| compound | symmetry | system | theory | remark | result |
|---|---|---|---|---|---|
| aqueous cleavage of the Ge-O bond in Ge(GeH3)2(OH)-OGeH3 (cluster model of germanium's native oxide) by HCl | - | associative mechanism, 3 additional explicit waters, preformed etchant complex at 1 mol/L | ωB97M-V/SMD//B3LYP-D4 | this method missed its lab check | overall free-energy barrier ΔG‡ (25 °C, largest climb from the reactants or any earlier minimum) 18.0 kJ mol⁻¹; log10 of the Eyring rate constant per bond (s⁻¹) at 25 °C and 1 M preassociated etchant 9.6 |
| Ta(CH2)(CH3)2Cl2 + HBr abstraction channel of the gas-phase Br + Ta(CH3)3Cl2 reaction | - | - | CCSD(T)//ωB97X-D3(BJ) | the same calculation in ωB97M-V missed its lab check on transition metals' reaction enthalpies | molar reaction enthalpy Δ_rH at T = 298 K 42.2 kJ mol⁻¹ |
| bare Cu2O(111) | - | surface Cu atom (bonded to O, and to Cl of the adsorbate; 0.7 Å below the adsorbate-free surface's top heavy atom) beside reacted SiH2Cl2 (split into ClH2Si (on Cu and O) and Cl (on Cu)), coverage 0.81 per nm² | r2SCAN ΔSCF on r2SCAN+rVV10 geometries | its lab check passed, but had no case like this; another termination may be more stable; the surface is metastable, as it has a lower form; includes a rearrangement of the slab; its calibration, in a metal, may not carry over; other products may be lower; less sure for a transition metal in a compound | Cu 2p3/2 binding energy (referenced to the vacuum level of the adsorbate-free surface, calibrated to one measured line) 937.72 eV |
| quartz-type GeO2 | - | substitutional N on the O site (N_{O}), spin state with total moment 2 μB for defect charge +1 and 1 μB for defect charge 0 | HSE | the same atoms are lower as another defect; such barriers missed their lab check, and real ones can be far lower | Marcus barrier height for electron trapping at the defect with charge +1 1.09 eV; ΔE_b for h⁺ capture (Marcus), initial charge state 0 0.00 eV |
| o-HfO2 | Pca2_1, orthorhombic | substitutional Al on the Hf site (Al_{Hf}), spin state with total moment 2 μB for defect charge +1 and 1 μB for defect charge 0 | HISS | the same atoms are lower as another defect; such values missed their lab check | E(q = +1, R_eq of q = 0) − E(q = +1, R_eq of q = +1) 1.37 eV; S_HR in charge state +1, from the geometry of charge state 0 40; effective phonon energy at charge +1, +1/0 configuration coordinate 29 meV; E(q = 0, R_eq of q = +1) − E(q = 0, R_eq of q = 0) 1.49 eV; S_HR in charge state 0, from the geometry of charge state +1 41; effective phonon energy at charge 0, +1/0 configuration coordinate 32 meV |
| zinc-blende AlAs | F-43m | Si on Al's site next to Si on Al's site, charge 0, Cs symmetry, local vibrational mode: the highest of 6 found about its light atoms | r²SCAN | the defect has a further local mode, which wasn't calculated; may lie within the host's longitudinal optical band | modal KE fraction on the defect Si with the smaller d_min(Si–As) 0.54; fraction of the mode's kinetic energy on one As atom 2.34 Å from the defect Si atom 0.06; fraction of the mode's kinetic energy on one As atom 2.40 Å from the defect Si atom 0.02; fractional contribution to the mode kinetic energy from an Al atom in the neighbourhood of the defect 0.02; angle of the motion from a ⟨110⟩ direction for the defect's Si with the shorter distance to its nearest As 16 deg |
| α-phase PdCl2(110) | - | reaction Pd(OCH3)* + Cl* → Pd vacancy + PdCl(OCH3)(g) at a top Pd atom (originally bonded to 4 Cl), surface area of 1.55 nm² per cell | r2SCAN+rVV10 | not checked against measurements | E_des of the etch product 5.17 eV |
| elementary step CH3CH2OH* → CH2CH2OH* + H* on F-covered Rh(111) with 9.9 preadsorbed F atoms per nm² | - | in-plane cell area 1.01 nm² | r2SCAN+rVV10//rev-vdW-DF2 | the same calculation in rev-vdW-DF2 missed its lab check on clean surfaces' barriers; the slab's lower magnetic state isn't used | activation barrier relative to the adsorbed reactant 0.73 eV; reverse barrier referenced to the products adsorbed separately 0.27 eV; coverage-induced shift of the transition-state energy from its clean-surface value, both relative to the gas phase -0.73 eV |
| gaseous Sn(OEt)4 | - | name: tetraethoxotin | binary-encounter-Bethe (BEB) theory on Hartree-Fock orbitals with an ωB97M-V threshold | not checked against measurements | Maxwellian EII rate coefficient at kT_e = 2 eV 3.9e-16 m³/s; Maxwellian EII rate coefficient at kT_e = 3 eV 3.8e-15 m³/s; Maxwellian EII rate coefficient at kT_e = 5 eV 2.9e-14 m³/s; Maxwellian EII rate coefficient at kT_e = 10 eV 1.8e-13 m³/s |
| bare a-Al2O3 | - | F atom (bonded to Al of the surface) of reacted WF6 (split into F5W (on Al and O) and F (on Al)), coverage = 0.90/nm2 | r2SCAN ΔSCF on r2SCAN+rVV10 geometries | not checked against measurements; one small patch, and a learned potential made the glass; other products may be lower | F 1s binding energy shift relative to F bonded to W in gas-phase WF6 -2.85 eV; initial-state contribution to the F 1s core-level shift relative to F bonded to W in gas-phase WF6 -2.47 eV; final-state relaxation contribution to the F 1s chemical shift from fluorine bonded to tungsten in the free WF6 molecule -0.38 eV |
| heavily doped CdTe (F-43m) with 1.56% substitution of Te by Br ([Br] = 2.3×10²⁰ cm⁻³) | - | periodic dopant array, charge state q = 0, cell fixed to the undoped r2SCAN+rVV10 lattice, no SOC | LAK on r2SCAN geometries | not checked against measurements | Fermi level position above the CBM (pristine host, same electron density, compensating jellium) 0.747 eV |
| adsorbed I atom on the Si-terminated TaSi2(10-12) surface precovered with 7.9 Br atoms/nm² | - | in-plane cell area 1.53 nm² | rev-vdW-DF2 | the surface itself rearranges; the layer rearranges into a higher form than its reference, and a lower one may exist; an adsorbed state may be short-lived; the layer has a lower arrangement that the search missed; may include a further rebuilding of the surface | q_Bader(ads) -0.33 e; adsorption-induced work function change -0.22 eV; harmonic ν_max of the adsorbate 135 cm^-1 |
| zinc blende BN | - | Cr diffusing interstitially, path: the lowest for long-range travel, charge 0 | HSE | not checked against measurements | ΔP_min, lowest principal value of the transition-state elastic dipole tensor less the orientational average of the ground-state one (P > 0 for expansion) -29.5 eV; intermediate principal value of the saddle-point elastic dipole tensor relative to the orientation-averaged ground state (positive = expansive) 3.5 eV; highest principal value of the activation elastic dipole tensor (saddle point minus orientation-averaged ground state, positive for expansion) 47.4 eV |
| initially bare TiN(100), after adding 8.4 Cl per nm² | - | one impact of a neutral 50 eV Ar atom, impinging along the normal 0.1 Å from the top atom (Cl), path 0.10 Å from Cl raised 2.2 Å above the top and 0.10 Å from Ti at the top, 0 K substrate, depth positive below the host's top atom, negative above | r2SCAN molecular dynamics | one trajectory, not a mean | instantaneous separation r between the projectile and its nearest neighbour at 45.4 fs 2.76 angstrom; instantaneous separation r between the projectile and its nearest neighbour at 70 fs 2.80 angstrom; instantaneous separation r between the projectile and its nearest neighbour at 94.6 fs 3.06 angstrom; instantaneous separation r between the projectile and its nearest neighbour at 119.5 fs 3.26 angstrom; instantaneous separation r between the projectile and its nearest neighbour at 164 fs 3.79 angstrom; instantaneous separation r between the projectile and its nearest neighbour at 186.5 fs 4.06 angstrom |
| amorphous Ga-Zn oxide (Ga:Zn = 1:2) | - | O atom (neighbours Zn at 1.84 Å (which has 3 O), Zn at 1.98 Å (4 O), Zn at 2.00 Å (4 O), Zn at 2.02 Å (4 O); 3.3 Å from the defect) at an O vacancy (charge +2; the missing O was bonded to 4 Zn; nearest metals Zn at 2.4 Å, Zn at 2.5 Å, Zn at 2.7 Å, Zn at 2.8 Å and Zn at 3.2 Å) | HSE06 ΔSCF on r2SCAN geometries | not checked against measurements; a learned potential made the glass; without the cell's charged background, about 0.2 eV higher per unit of positive charge | O 1s core-level binding energy shift relative to the O average in the defect-free film 0.51 eV |
| β-Si3N4(0001) with 6.0 NH2 and 6.0 NH per nm² | - | reaction N-SiH(NMe2)2* + N → N-Si(NMe2)2* + NH (hydrogen abstraction by a radical; following N-H* + SiH(NMe2)3 → N-SiH(NMe2)2* + HNMe2; the grafted Si is bonded to one NH of the surface), 1.50 nm² cell | r2SCAN+rVV10 | charges from the smooth valence density | Bader charge on the reacting Si atom in the transition state 2.55 e; Bader charge on the reacting H atom in the transition state 0.00 e; Bader charge on the reacting N atom in the transition state -0.32 e |
| ZnGaInO4 | P2/m, monoclinic | Mg–vacancy complex (Mg_{Zn}–V_{Zn}), cation-ordered structure, total magnetic moment 1 μB for q = -1 and 0 μB for q = -2 | r²SCAN | one charge is never the lowest (negative U); such energies were too low in their lab check | classical (Franck-Condon) emission energy for radiative electron capture at charge -1 0.96 eV; vertical excitation energy from the VBM to the defect level, initial charge state -1 0.83 eV |
| initially bare 4H-SiC(11-20), after adsorbing 3.7 I per nm² | - | reaction I(g) → I(surface), 1.07 nm² cell | RPBE//r2SCAN+rVV10 | r2SCAN+rVV10 missed its lab check on metals | mean energy change of the reaction on going from zero to this coverage -1.94 eV |
| zinc-blende CdS | F-43m | Ba on Cd's site | r²SCAN | - | nearest-neighbour distance d_NN of Ba (neighbour: S), charge +1 2.93 angstrom; Ba dopant offset from the lattice site at q = +1 1.05 angstrom |
| gaseous PMe2(NCO) | - | name: (isocyanato)dimethylphosphine | G0W0@ωB97X-D3(BJ)//ωB97X-D3(BJ) | not checked against measurements | negative of the energy of occupied level 11 relative to vacuum, counted from the highest, degenerate levels grouped 20.3 eV; negative of the energy of occupied level 12 relative to vacuum, counted from the highest, degenerate levels grouped 22.9 eV; negative of the energy of occupied level 13 relative to vacuum, counted from the highest, degenerate levels grouped 24.4 eV; negative of the energy of occupied level 14 relative to vacuum, counted from the highest, degenerate levels grouped 29.1 eV; negative of the energy of occupied level 15 relative to vacuum, counted from the highest, degenerate levels grouped 33.8 eV |
| gaseous MnCp(CO)2(NCMe) | - | name: (acetonitrile)dicarbonyl(cyclopentadienyl)manganese | binary-encounter-Bethe (BEB) theory on G0W0 levels//ωB97X-D3(BJ) | not checked against measurements | Maxwellian EII rate coefficient at kT_e = 2 eV 1.7e-15 m³/s; Maxwellian EII rate coefficient at kT_e = 3 eV 9e-15 m³/s; Maxwellian EII rate coefficient at kT_e = 5 eV 4.5e-14 m³/s; Maxwellian EII rate coefficient at kT_e = 10 eV 2.1e-13 m³/s |
| lanthanum-doped ZrO2 in the polar Pca2_1 phase, La on 6.25% of cation sites with compensating V_O on 1.56% of O sites | - | in-plane lattice fixed to the polar phase's (001) plane at +3% biaxial strain, most stable orientation of this phase, one Zr30La2O63 special quasirandom structure | r2SCAN+rVV10 | - | average effective coordination number of La 6.5; mean bond distance of La to its bonded neighbours 2.414 angstrom; average effective coordination number of Zr 6.3; mean bond distance of Zr to its bonded neighbours 2.148 angstrom; average effective coordination number of O 3.2; mean bond distance of O to its bonded neighbours 2.154 angstrom |
| amorphous GaZnO_x (Ga/Zn = 1/1) | - | Ga atom (bonded to 4 O; 2.20 Å from the defect) at an O vacancy (charge +2; the missing O was bonded to 2 Ga and 1 Zn; nearest metals Ga at 2.0 Å, Ga at 2.1 Å, Zn at 2.1 Å, Ga at 2.2 Å and Ga at 3.2 Å) | HSE06 on r2SCAN geometries | such values missed their lab check; a learned potential made the glass; includes a lasting rearrangement of the glass | ⁷¹Ga quadrupolar coupling constant C_Q -22.1 MHz |
| diamond-cubic Ge | Fd-3m | In on Ge's site next to In on Ge's site, net spin 1 μB at charge -1 and 0 μB at charge -2 | HISS | the pair isn't bound at some charges; such values missed their lab check | full width at half maximum of the emission band at 0 K for hole capture at charge -2 0.12 eV |
| acid hydrolysis of the Ge–O bond in the GeO2 cluster model Ge(OH)3-OGe(OH)3 by aqueous H3O⁺ | - | microsolvated by 4 extra waters, 1 mol/L etchant, associative route | r2SCAN-D4/SMD//B3LYP-D4 | this method missed its lab check; probably too high, as the hydronium must stay beside the bond | ΔG(separated reactants → reactant complex) at 25 °C 8.9 kJ mol⁻¹; first transition-state free energy referenced to the reactants at infinite separation (germanium–oxygen bond formation, 25 °C) 31.6 kJ mol⁻¹; ΔG of the first intermediate (adduct) vs. separated reactants at 25 °C 23.9 kJ mol⁻¹; second-intermediate free energy referenced to the free reactants (adduct, 25 °C) 31.6 kJ mol⁻¹; ΔG(INT3, adduct) vs. separated reactants at 25 °C 34.4 kJ mol⁻¹; ΔG(TS4) vs. separated reactants (Ge–O cleavage, 25 °C) 37.8 kJ mol⁻¹ |
| amorphous InGaO_x (In/Ga = 2/1) | - | O atom (neighbours Ga at 1.99 Å (which has 5 O), In at 2.15 Å (5 O), In at 2.19 Å (4 O), In at 2.19 Å (3 O); 2.84 Å from the defect) at an O vacancy holding one H (charge -1; as H on metal; the missing O was bonded to 4 In; nearest metals In at 2.0 Å, In at 2.2 Å, In at 2.4 Å, In at 2.6 Å and Ga at 3.4 Å) | r2SCAN ΔSCF | not checked against measurements; a learned potential made the glass; it may ionize in a larger cell; metals trap two of the electrons, and in HSE06 such forms are almost never as stable as charge +1; includes a lasting rearrangement of the glass; without the cell's charged background, about 0.2 eV higher per unit of positive charge | O 1s core-level binding energy shift relative to the O average in the defect-free film 0.13 eV |
| amorphous indium gallium zinc oxide with an atomic ratio of In:Ga:Zn = 5:1:3 | - | In atom (bonded to 5 O; 2.72 Å from the defect) at interstitial H (charge +1; as a hydroxyl; nearest metals Zn at 2.4 Å, Zn at 2.5 Å, Zn at 2.5 Å, In at 2.6 Å and In at 2.7 Å) | r²SCAN | not checked against measurements; a learned potential made the glass; the structure isn't a minimum in HSE06; includes a lasting rearrangement of the glass; without the cell's charged background, about 0.2 eV higher per unit of positive charge; with the core hole its sign may differ | initial-state In 1s binding energy relative to the average for indium in the defect-free film 0.14 eV; In 1s binding energy shift without final-state effects, relative to the same atom in the absence of the defect 0.17 eV |
| a-Si:H (10% H, H12Si108 cell) | - | reaction Si-H + NH3 → Si-NH2 + H2 of one molecule with one Si-H bond, one selected 1.5 Å bond with a low TS, the attacked Si bonded to H at 1.50 Å and to Si at 2.35, 2.36 and 2.38 Å, the leaving H bonded to 1 Si | rev-vdW-DF2 on r2SCAN+rVV10 geometries | the same calculation in r2SCAN+rVV10 missed its lab check on reaction energies; a learned potential made the glass; some cells of the glass have a lower form | ΔE_r (free gas + empty glass → reacted glass + free gaseous byproduct, < 0 if favorable) -0.41 eV |
| hexagonal InN (P63mc) in which O substitutes for 2.78% of the N (dopant concentration 8.9×10²⁰ cm⁻³) | - | periodic neutral impurities, r2SCAN lattice of the undoped host, spin-orbit coupling neglected | HSE06 on r2SCAN geometries | not checked against measurements | E_F − E_C (rigid-band approximation, undoped host at the same electron concentration) 1.563 eV; g(E_F) of the undoped host in the rigid-band model at equal electron concentration 1.5e+21 per eV per cm³ |
| monoclinic ZrO2(010) sandwiched between TiN(001) electrodes with an excess of 5.5 O atoms/nm² | - | O atom (bonded to 2 Zr at 1.99 to 2.18 Å and 1 La at 2.19 Å; bonded to the added La; 2.6 Å into the monoclinic ZrO2(010) from the electrode's outer plane) at La on Ti's site (0.6 Å outside the electrode's outer plane) in a stack | PBEsol ΔSCF on r2SCAN geometries | atoms' shifts narrowly missed their lab check; one small model of the interface; the oxide's binding energies are probably too high | O 1s core-electron binding energy (CEBE) from the Fermi level, with one-line calibration to experiment 529.91 eV |
| near-interface trivalent germanium (two Ge back bonds, one O back bond), SiO2 on Ge(001) | - | Ge side of interface 1, d = 0.6 Å | HSE | one site in one model; a metastable level; this method failed its lab check on Si and SiC | vertical transition level relative to the Ge valence band maximum, q = 0 → -1 0.55 eV; reorganization energy in the final charge state, q = 0 → -1 0.52 eV; ΔQ (0/-1) 4.9 amu^½ Å |
| surface reaction Ru(CH2CHCHCH2)(CO)3(ads) → Ru(CH2CHCHCH2)(CO)2(ads) + CO(ads) on NH-covered Ru(0001) (7.5 NH per nm²) | - | in-plane cell area 1.59 nm² | harmonic transition-state theory on rev-vdW-DF2 | this method missed its lab check on clean surfaces' barriers; a ligand is bound by another atom than usual; the layer has a lower arrangement that the search missed; may be too fast, as any rise to the separated fragments isn't counted | 200 °C forward rate constant, log10(k/s⁻¹) 11.3; 300 °C forward rate constant, log10(k/s⁻¹) 11.6; 400 °C forward rate constant, log10(k/s⁻¹) 11.9 |